Calculated properties

formula; case; functional; remark; result
Rh(C2H4)2(acetylacetonato) complex on Rh(111) pre-dosed with 6.4 CH3 per nm²; 1.57 nm² cell, acac: acetylacetonate; r²SCAN+rVV10//rev-vdW-DF2; "the same calculation in rev-vdW-DF2 missed its lab check on clean surfaces; it may split as it lands; the slab's lower magnetic state isn't used; it binds differently on the clean surface"; adsorption energy difference from the bare surface (positive if weaker) 2.08 eV
bare Ni(111); ordered monolayer of the carboxylic acid C5H10O2 (R-COOH → RCOO* + ½ H2, R = butyl), 3.85 molecules per nm², 1 per cell; optB88-vdW on rev-vdW-DF2 geometries; not checked against measurements; per-molecule reaction energy ΔE_r (from the uncoated surface and gaseous reactant, ΔE_r < 0 favorable) -1.36 eV
β-Si3N4(0001) surface with 6.0 NH2/nm² and 6.0 NH/nm²; reaction N-H* + Si2H6 → N-SiH2(SiH3)* + H2 (first ligand exchange), slab area 1.50 nm² per cell; rev-vdW-DF2//r²SCAN+rVV10; r2SCAN+rVV10 missed its lab check on barriers; "activation energy E_a measured from the adsorbed state 1.37 eV; TS energy relative to isolated reactants 1.08 eV; activation barrier for the reverse reaction, starting from the adsorbed products 1.79 eV; overall activation energy (maximum energy increase from any state to any later state, including desorption) 1.37 eV"
Ge vacancy with added 2 H near the interface of pseudomorphic Si0.5Ge0.5 on Si(001); located in Si0.5Ge0.5, interface 1 at a distance of 3.5 Å; TASK; "one site in one model; shallow levels aren't counted"; "stable charge state at the VBM of Si0.5Ge0.5 0.00 e; stable defect charge state at E_F = E_C of Si0.5Ge0.5 -2 e"